Computed values

Q: What does SCAN give for a nanosheet of BiSbTe3 (+3% biaxial strain in its plane)?
A: The electron affinity is 4.84 eV.

Task: estimate the r²SCAN result for a nanosheet of BiSbSeTe2.
Answer: electron affinity 4.30 eV

Q: What does LDA+U give for a nanosheet of CrMoO6 (remark: doubtful)?
A: The electron affinity is 7.70 eV.

Task: estimate the PBEsol result for a nanosheet of GeSb2Se2Te2 (+1.5% biaxial strain in its plane) (remark: doubtful).
Answer: electron affinity 5.47 eV

Task: estimate the RPBE+U result for a sheet of NiO8Cl2 (-0.5% biaxial strain in its plane).
Answer: electron affinity 4.47 eV

Q: What does r²SCAN give for a sheet of WMoSe3Te (remark: doubtful)?
A: The electron affinity is 4.12 eV.

Task: estimate the PBE result for a nanosheet of YAsSe2Te (remark: doubtful).
Answer: electron affinity 5.61 eV

Q: What does PBEsol give for a nanosheet of MoS2 (-1.6% uniaxial strain in its plane, at right angles to a shortest lattice vector)?
A: The electron affinity is 4.02 eV.